Calculated properties

Q: What does HSE06 give for a vanadium atom occupying a Sr lattice site in Sr<sub>3</sub>BaO<sub>4</sub> (Cmmm, no. 65) (Wyckoff position 2b at (0.5, 0, 0))?
A: The (+3/+2) triple donor level above the valence band is 1.52 eV, the (+3/+2) triple donor level below the conduction band is 2.65 eV, the (+2/+1) double donor level above the valence band is 2.54 eV, the (+2/+1) double donor level below the conduction band is 1.62 eV, the (+1/0) donor level above the valence band is 3.19 eV and the (+1/0) donor level below the conduction band is 0.98 eV.

Task: estimate the DD-RSH-CAM result for a Cl-site vacancy in BaCl<sub>2</sub>·H<sub>2</sub>O (Pnma, no. 62) (4c position, (x, y, z) = (0.4, 0.25, 0.38)).
Answer: (+1/0) donor level above the valence band 6.62 eV, (+1/0) donor level below the conduction band 2.01 eV, (0/-1) acceptor level above the valence band 7.43 eV and (0/-1) acceptor level below the conduction band 1.19 eV

Q: What does HSE06 give for a Si-on-Ta antisite defect in Ta<sub>6</sub>Sr<sub>3</sub>Si<sub>4</sub>O<sub>26</sub> (P-62m, no. 189)?
A: The (0/-1) acceptor level above the valence band is 1.24 eV and the (0/-1) acceptor level below the conduction band is 3.47 eV.

Task: estimate the r2SCAN with HSE06 band edges result for a Ti atom occupying an Al lattice site in Al<sub>2</sub>Ba<sub>3</sub>F<sub>12</sub> (Pnnm, no. 58).
Answer: (+1/0) donor level above the valence band 4.49 eV, (+1/0) donor level below the conduction band 4.72 eV, (0/-1) acceptor level above the valence band 6.96 eV, (0/-1) acceptor level below the conduction band 2.26 eV, (-1/-3) transition level above the valence band 8.47 eV and (-1/-3) transition level below the conduction band 0.74 eV

Q: What does HSE06 give for Te vacancy in RbBi5Te8 (C2/m) (site 4i at 0.07 0 0.67) (remark: further charges may be stable)?
A: The (+2/0) transition level above the valence band is 0.76 eV and the (+2/0) transition level below the conduction band is 0.42 eV.

Q: What does HSE06 give for N on Mo's site in Mg3MoN4 (Pmn21)?
A: The (+3/+2) triple donor level above the valence band is 1.10 eV, the (+3/+2) triple donor level below the conduction band is 3.15 eV, the (0/-1) acceptor level above the valence band is 2.54 eV and the (0/-1) acceptor level below the conduction band is 1.72 eV.

Task: estimate the r2SCAN with HSE06 band edges result for a Li atom occupying a Sr lattice site in SrAs<sub>2</sub>O<sub>6</sub> (P-31m, no. 162).
Answer: (0/-1) acceptor level above the valence band 1.54 eV and (0/-1) acceptor level below the conduction band 4.05 eV

Q: What does HSE06 give for a Sc-site vacancy in CaFe2O4-type strontium scandate (4c position, (x, y, z) = (0.07, 0.25, 0.39)) (remark: further charges may be stable)?
A: The (+1/-1) transition level above the valence band is 1.11 eV, the (+1/-1) transition level below the conduction band is 4.04 eV, the (-1/-2) double acceptor level above the valence band is 1.27 eV, the (-1/-2) double acceptor level below the conduction band is 3.88 eV, the (-2/-3) triple acceptor level above the valence band is 1.71 eV and the (-2/-3) triple acceptor level below the conduction band is 3.45 eV.

Q: What does HSE06 give for a Fe atom occupying a Ge lattice site in wurtzite-derived cadmium germanium nitride?
A: The (+2/+1) double donor level above the valence band is 0.41 eV, the (+2/+1) double donor level below the conduction band is 1.85 eV, the (+1/0) donor level above the valence band is 0.53 eV, the (+1/0) donor level below the conduction band is 1.73 eV, the (0/-1) acceptor level above the valence band is 1.10 eV and the (0/-1) acceptor level below the conduction band is 1.16 eV.

Task: estimate the r2SCAN+rVV10 with HSE06 band edges result for a N atom occupying a Se lattice site in Sb<sub>8</sub>Se<sub>3</sub>S<sub>9</sub> (P-1, no. 2) (2i site at (0.27, 0.3, 0.29)) (remark: further charges may be stable).
Answer: (+1/-1) transition level above the valence band 0.15 eV and (+1/-1) transition level below the conduction band 1.53 eV

Q: What does DD-RSH-CAM give for a S-site vacancy in ZnLa<sub>2</sub>BaS<sub>5</sub> (I4/mcm, no. 140) (4c position, (x, y, z) = (0, 0, 0)) (remark: further charges may be stable)?
A: The (+2/+1) double donor level above the valence band is 2.34 eV and the (+2/+1) double donor level below the conduction band is 0.28 eV.

Task: estimate the r2SCAN+rVV10 with HSE06 band edges result for a La interstitial in Bi<sub>4</sub>Cu<sub>3</sub>La<sub>3</sub> (I-43d, no. 220) (remark: further charges may be stable).
Answer: (+4/+3) transition level above the valence band 0.25 eV and (+4/+3) transition level below the conduction band 0.28 eV

Q: What does HSE06 give for a N-site vacancy in CuCaN (P4<sub>2</sub>/mmc, no. 131)?
A: The (+1/0) donor level above the valence band is 1.29 eV and the (+1/0) donor level below the conduction band is 0.09 eV.

Q: What does r2SCAN with HSE06 band edges give for a Sn-site vacancy in SnZnCu<sub>2</sub>SeS<sub>3</sub> (P1, no. 1) (remark: further charges may be stable)?
A: The (+2/+1) double donor level above the valence band is 0.23 eV, the (+2/+1) double donor level below the conduction band is 0.93 eV, the (+1/-2) transition level above the valence band is 0.61 eV and the (+1/-2) transition level below the conduction band is 0.55 eV.

Q: What does PBE0 give for a H–Ge defect pair (H<sub>i</sub>–Ge<sub>Si</sub>) in beta-silicon nitride (remark: some electrons of Ge_Si–H_i(-3) may be the host's own)?
A: The (-1/-3) transition level above the valence band is 5.90 eV.

Task: estimate the r2SCAN with HSE06 band edges result for a C atom occupying an O lattice site in cristobalite-type boron arsenate (remark: further charges may be stable).
Answer: (+4/+2) transition level above the valence band 1.28 eV, (+4/+2) transition level below the conduction band 5.58 eV, (+2/+1) double donor level above the valence band 2.51 eV, (+2/+1) double donor level below the conduction band 4.36 eV, (+1/0) donor level above the valence band 2.57 eV and (+1/0) donor level below the conduction band 4.29 eV

Task: estimate the DD-RSH-CAM result for a Be-site vacancy in SnBeAsP (I2<sub>1</sub>2<sub>1</sub>2<sub>1</sub>, no. 24).
Answer: (+2/+1) double donor level above the valence band 0.33 eV, (+2/+1) double donor level below the conduction band 1.07 eV, (-1/-2) double acceptor level above the valence band 0.63 eV and (-1/-2) double acceptor level below the conduction band 0.77 eV

Q: What does r2SCAN with HSE06 band edges give for a Sn atom occupying an In lattice site in indium antimonate (InSbO<sub>4</sub>) (P2<sub>1</sub>/c, no. 14)?
A: The (+1/0) donor level above the valence band is 2.71 eV and the (+1/0) donor level below the conduction band is 0.02 eV.

Task: estimate the DD-RSH-CAM result for F on O's site in Ca2(Se2O5)(SeO3) (P-1) (site 2i at 0.25 0.07 0.96).
Answer: (+1/0) donor level above the valence band 3.68 eV, (+1/0) donor level below the conduction band 3.02 eV, (0/-1) acceptor level above the valence band 3.91 eV and (0/-1) acceptor level below the conduction band 2.79 eV

Q: What does DD-RSH-CAM give for Li on Zn's site in Mg3ZnO4 (Pmmm) (remark: further charges may be stable)?
A: The (+1/0) donor level above the valence band is 0.93 eV, the (+1/0) donor level below the conduction band is 5.87 eV, the (0/-1) acceptor level above the valence band is 1.06 eV and the (0/-1) acceptor level below the conduction band is 5.73 eV.

Q: What does r2SCAN+rVV10 with HSE06 band edges give for a F atom occupying a Se lattice site in Mg<sub>2</sub>TeSe (I-42d, no. 122)?
A: The (+1/0) donor level above the valence band is 2.30 eV, the (+1/0) donor level below the conduction band is 0.97 eV, the (0/-1) acceptor level above the valence band is 2.63 eV and the (0/-1) acceptor level below the conduction band is 0.64 eV.

Task: estimate the HSE06 result for a Zn-site vacancy in wurtzite-derived zinc silicon nitride (remark: further charges may be stable).
Answer: (+4/+1) transition level above the valence band 0.09 eV, (+4/+1) transition level below the conduction band 4.74 eV, (+1/0) donor level above the valence band 0.70 eV, (+1/0) donor level below the conduction band 4.13 eV, (0/-1) acceptor level above the valence band 1.14 eV and (0/-1) acceptor level below the conduction band 3.69 eV

Task: estimate the HSE06 result for a Cu-site vacancy in stannite copper cadmium tin sulfide.
Answer: (0/-1) acceptor level above the valence band 0.06 eV and (0/-1) acceptor level below the conduction band 1.12 eV

Task: estimate the PBE0 result for a C–C defect pair (C<sub>Si</sub>–C<sub>Si</sub>) in alpha-quartz silica (remark: C_Si–C_Si(0) may not be converged; the host may rearrange around C_Si–C_Si(-1)).
Answer: (0/-1) acceptor level above the valence band 6.42 eV

Q: What does HSE06 give for a N atom occupying a Te lattice site in GaInCu<sub>2</sub>Te<sub>2</sub>Se<sub>2</sub> (C2, no. 5)?
A: The (0/-1) acceptor level above the valence band is 0.03 eV and the (0/-1) acceptor level below the conduction band is 0.94 eV.

Q: What does r2SCAN with HSE06 band edges give for a Zn-site vacancy in Zn<sub>2</sub>SrBaO<sub>2</sub>Se<sub>2</sub> (P3m1, no. 156) (on the 1c lattice site with fractional coordinates 2/3, 1/3, 0.77)?
A: The (+3/+2) triple donor level above the valence band is 0.20 eV, the (+3/+2) triple donor level below the conduction band is 2.94 eV, the (+2/0) transition level above the valence band is 0.61 eV, the (+2/0) transition level below the conduction band is 2.52 eV, the (0/-2) transition level above the valence band is 1.40 eV and the (0/-2) transition level below the conduction band is 1.73 eV.

Task: estimate the HSE06 result for an O-site vacancy in spinel zinc gallate (Fd-3m, no. 227) (remark: further charges may be stable).
Answer: (+2/0) transition level above the valence band 3.09 eV and (+2/0) transition level below the conduction band 1.31 eV

Q: What does r2SCAN with HSE06 band edges give for a Co atom occupying a Zn lattice site in Zn<sub>8</sub>TeSe<sub>7</sub> (F-43m, no. 216) (reduced coordinates (0.13, 0.13, 0.13), position 16e)?
A: The (0/-1) acceptor level above the valence band is 1.98 eV and the (0/-1) acceptor level below the conduction band is 0.15 eV.

Q: What does HSE06 give for interstitial Li in K8At5Br3 (R-3m)?
A: The (+1/0) donor level above the valence band is 3.85 eV and the (+1/0) donor level below the conduction band is 0.16 eV.

Task: estimate the r2SCAN with HSE06 band edges result for an interstitial H atom in Al<sub>2</sub>CuAgO<sub>4</sub> (P-6m2, no. 187).
Answer: (0/-1) acceptor level above the valence band 2.25 eV and (0/-1) acceptor level below the conduction band 0.09 eV

Task: estimate the DD-RSH-CAM result for a Na-site vacancy in elpasolite ErNaCs<sub>2</sub>Cl<sub>6</sub> (remark: further charges may be stable; 4f levels left out).
Answer: (+1/-1) transition level above the valence band 2.30 eV and (+1/-1) transition level below the conduction band 6.58 eV

Q: What does r2SCAN with HSE06 band edges give for a N atom occupying an O lattice site in modified spinel magnesium orthosilicate (8h site at (0, 0.01, 0.26))?
A: The (0/-1) acceptor level above the valence band is 3.01 eV and the (0/-1) acceptor level below the conduction band is 3.62 eV.